Simulation summary

Calculations on the (10-1) surface of two-layer pseudowollastonite (CaSiO3) in C2/c with DFT (r2SCAN) yield a surface energy σ of 0.78 J/m2.
With DFT (r2SCAN), we obtain for the (1 0 2) surface plane of tetragonal CuBe2GaS4 in No. 82 a surface energy σ of 0.63 J/m2.
Calculations on the (1 1 0) surface plane of monoclinic Sr2PrSbO6 in No. 14 with DFT (r2SCAN) yield a surface energy σ of 1.12 J/m2.
With DFT (r2SCAN), we obtain for the (10-11) surface plane of rhombohedral Li4YAs2 in No. 166 a surface energy σ of 0.70 J/m2.
Calculations on the (1 0 -1) surface plane of monoclinic Ta2Se3 in No. 11 with r2SCAN+rVV10 yield a surface energy σ of 0.33 J/m2.
With DFT (r2SCAN), we obtain for the (2 1 0) surface plane of tetragonal Zr5MnSb2 in No. 140 (remark: perhaps lowered by a distortion) a surface energy σ of 1.47 J/m2.
With r2SCAN+rVV10, we obtain for the (1 0 0) surface plane of triclinic Ta3Ni7 in No. 2 (no spin) a surface energy σ of 3.11 J/m2.
With DFT (r2SCAN), we obtain for the (11-20) surface of ScMg3Rh4 in R-3m a surface energy σ of 1.74 J/m2.
With r2SCAN+rVV10, we obtain for the (11-23) surface plane of rhombohedral HgGa4As4S in No. 160 a surface energy σ of 0.82 J/m2.
Calculations on the (2 0 -1) surface plane of monoclinic Sr2GaGeP in No. 11 with DFT (r2SCAN) yield a surface energy σ of 0.59 J/m2.
With DFT (r2SCAN), we obtain for the (1 1 1) surface plane of cubic GdAg4Cd in No. 216 a surface energy σ of 1.04 J/m2.
With DFT (r2SCAN), we obtain for the (01-12) surface plane of rhombohedral Ba3Lu4O9 in No. 146 a surface energy σ of 0.98 J/m2.
Calculations on the (01-11) surface plane of berlinite aluminum phosphate in No. 152 with DFT (r2SCAN) yield a surface energy σ of 1.20 J/m2.
Calculations on the (11-21) surface plane of hexagonal Hf3Co2In3 in No. 189 with DFT (r2SCAN) yield a surface energy σ of 1.67 J/m2.
With DFT (r2SCAN), we obtain for the (041) surface of Ca3IrSi3 in Cmcm a surface energy σ of 0.97 J/m2.
Calculations on the (0 0 1) surface plane of monoclinic Fe8Si in No. 12 with DFT (r2SCAN) yield a surface energy σ of 2.61 J/m2.